Simulation summary

CuRhYSi<sub>2</sub> [I-4m2, tetragonal]; r2SCAN-L; heat of formation: -0.76 eV atom⁻¹
Bi<sub>2</sub>MgO<sub>4</sub> [C2/m, monoclinic]; r²SCAN; heat of formation: -1.72 eV atom⁻¹
ordered K<sub>0.5</sub>Na<sub>0.5</sub>TlSi [P4mm, tetragonal]; DFT-LDA; heat of formation: 0.13 eV atom⁻¹
AuK<sub>4</sub>RbP<sub>2</sub> [R-3m, rhombohedral]; DFT-LDA; heat of formation: -0.42 eV atom⁻¹
ZnRbAs [P-6m2, hexagonal]; GGA-PBEsol; heat of formation: -0.41 eV atom⁻¹
ZnCo3Al2 [P4/mmm]; GGA-PBEsol; heat of formation: -0.43 eV atom⁻¹
InCd<sub>2</sub>NaSe<sub>4</sub> [I-42m, tetragonal]; GGA-PBEsol; heat of formation: -0.66 eV atom⁻¹
RuCuBi2O6 [R3]; SevenNet-l3i5 (machine-learned potential) (remark: not the ground state); heat of formation: -0.95 eV atom⁻¹